DFT results

Task: estimate the r2SCAN meta-GGA result for Ca3Ta2O8 (space group I41/a).
Answer: distance to the next valence band 0.00 eV